Simulation summary

## rhombohedral LaAlO3 (R-3c), Zn on Al's site, in its lowest form at each charge
DD-r2SCAN results
remark: rough, as the host's stress is far from linear; the supercell may bias an open shell's anisotropy; not checked against measurements
slope of the formation energy with tensile biaxial strain in the (001) plane (charge 0): -231 meV/%
slope of the formation energy with tensile strain under uniaxial stress along [100] (charge 0, minimum over orientations): -69 meV/%
slope of the formation energy with tensile strain under uniaxial stress along [100] (charge 0, maximum over orientations): -27 meV/%

## HfO2 (Pca21), Mg on Hf's site next to Ti on Hf's site, in its lowest form at each charge
r²SCAN results
remark: the pair may not be bound; the supercell may bias an open shell's anisotropy; not checked against measurements
slope of the formation energy with tensile biaxial strain in the (001) plane (charge -3, Fermi level at the valence band top): -28 meV/%
slope of the formation energy with tensile strain under uniaxial stress along [100] (charge -3, Fermi level at the valence band top): 41 meV/%

## hexagonal La₂O₃ (P3̄m1), Zr-O pair (Zr_La–Oᵢ), lowest-energy configuration for each charge state
DD-r2SCAN results
remark: the supercell may bias an open shell's anisotropy; not checked against measurements
slope of the formation energy with tensile biaxial strain in the (001) plane (charge +2, Fermi level at the valence band top): 63 meV/%
slope of the formation energy with tensile strain under uniaxial stress along [100] (charge +2, Fermi level at the valence band top, minimum over orientations): -34 meV/%
slope of the formation energy with tensile strain under uniaxial stress along [100] (charge +2, Fermi level at the valence band top, maximum over orientations): 64 meV/%

## alpha-Al2O3 (R-3c), La on Al's site next to Zr on Al's site, in its lowest form at each charge
HSE results
remark: the supercell may bias an open shell's anisotropy; not checked against measurements
slope of the formation energy with tensile biaxial strain in the (001) plane (charge -1, Fermi level at the valence band top): -1041 meV/%
slope of the formation energy with tensile strain under uniaxial stress along [100] (charge -1, Fermi level at the valence band top, minimum over orientations): -410 meV/%
slope of the formation energy with tensile strain under uniaxial stress along [100] (charge -1, Fermi level at the valence band top, maximum over orientations): -341 meV/%

## quartz (SiO₂) (P3₂21), C-Hf pair (C_O–Hf_Si), lowest-energy configuration for each charge state
r²SCAN results
remark: depends on the cell's size; the supercell may bias an open shell's anisotropy; not checked against measurements
slope of the formation energy with tensile biaxial strain in the (001) plane (charge +1, Fermi level at the valence band top): -119 meV/%
slope of the formation energy with tensile strain under uniaxial stress along [100] (charge +1, Fermi level at the valence band top, minimum over orientations): -156 meV/%
slope of the formation energy with tensile strain under uniaxial stress along [100] (charge +1, Fermi level at the valence band top, maximum over orientations): 46 meV/%

## beta-Ga₂O₃, Be-Si pair (Be_Ga–Si_Ga), lowest-energy configuration for each charge state
r²SCAN results
remark: the supercell may bias an open shell's anisotropy; not checked against measurements
slope of the formation energy with tensile biaxial strain in the (001) plane (charge +1, Fermi level at the valence band top): 185 meV/%
slope of the formation energy with tensile strain under uniaxial stress along [100] (charge +1, Fermi level at the valence band top): 31 meV/%

## ordered Hf₀.₅Zr₀.₅O₂ (Pc), Al-W pair (Al_Zr–W_Hf), ordered alloy, lowest-energy configuration for each charge state
HSE results
remark: the supercell may bias an open shell's anisotropy; not checked against measurements
slope of the formation energy with tensile biaxial strain in the (001) plane (charge -1, Fermi level at the valence band top): 95 meV/%
slope of the formation energy with tensile strain under uniaxial stress along [100] (charge -1, Fermi level at the valence band top): 18 meV/%

## cubic Sc2O3 (Ia-3), F on O's site next to Zr on Sc's site, in its lowest form at each charge
DD-r2SCAN results
remark: the supercell may bias an open shell's anisotropy; not checked against measurements
slope of the formation energy with tensile biaxial strain in the (001) plane (charge +1, Fermi level at the valence band top, minimum over orientations): -72 meV/%
slope of the formation energy with tensile biaxial strain in the (001) plane (charge +1, Fermi level at the valence band top, maximum over orientations): -60 meV/%
slope of the formation energy with tensile strain under uniaxial stress along [110] (charge +1, Fermi level at the valence band top, minimum over orientations): -40 meV/%
slope of the formation energy with tensile strain under uniaxial stress along [110] (charge +1, Fermi level at the valence band top, maximum over orientations): -13 meV/%

## β-Si₃N₄, Al-C pair (Al_Si–C_N), lowest-energy configuration for each charge state
DD-r2SCAN results
remark: the pair may not be bound; the supercell may bias an open shell's anisotropy; not checked against measurements
slope of the formation energy with tensile biaxial strain in the (001) plane (charge -1, Fermi level at the valence band top): -173 meV/%
slope of the formation energy with tensile strain under uniaxial stress along [100] (charge -1, Fermi level at the valence band top, minimum over orientations): -61 meV/%
slope of the formation energy with tensile strain under uniaxial stress along [100] (charge -1, Fermi level at the valence band top, maximum over orientations): -37 meV/%

## quartz-type GeO₂, Al-Y pair (Al_Ge–Y_Ge), lowest-energy configuration for each charge state
r²SCAN results
remark: the supercell may bias an open shell's anisotropy; not checked against measurements
slope of the formation energy with tensile biaxial strain in the (001) plane (charge -1, Fermi level at the valence band top): -90 meV/%
slope of the formation energy with tensile strain under uniaxial stress along [100] (charge -1, Fermi level at the valence band top, minimum over orientations): -60 meV/%
slope of the formation energy with tensile strain under uniaxial stress along [100] (charge -1, Fermi level at the valence band top, maximum over orientations): -3 meV/%

## cuprite (Cu₂O), Cl-vacancy pair (Cl_O–Vac_O), lowest-energy configuration for each charge state
HSEsol results
remark: the supercell may bias an open shell's anisotropy; not checked against measurements
slope of the formation energy with tensile biaxial strain in the (001) plane (charge 0, minimum over orientations): 7 meV/%
slope of the formation energy with tensile biaxial strain in the (001) plane (charge 0, maximum over orientations): 46 meV/%
slope of the formation energy with tensile strain under uniaxial stress along [110] (charge 0, minimum over orientations): -43 meV/%
slope of the formation energy with tensile strain under uniaxial stress along [110] (charge 0, maximum over orientations): 55 meV/%

## bixbyite In2O3 (Ia-3), N on O's site next to Si on In's site, in its lowest form at each charge
HSE results
remark: the supercell may bias an open shell's anisotropy; not checked against measurements
slope of the formation energy with tensile biaxial strain in the (001) plane (charge +3, Fermi level at the valence band top, minimum over orientations): -71 meV/%
slope of the formation energy with tensile biaxial strain in the (001) plane (charge +3, Fermi level at the valence band top, maximum over orientations): 112 meV/%
slope of the formation energy with tensile strain under uniaxial stress along [110] (charge +3, Fermi level at the valence band top, minimum over orientations): -65 meV/%
slope of the formation energy with tensile strain under uniaxial stress along [110] (charge +3, Fermi level at the valence band top, maximum over orientations): 72 meV/%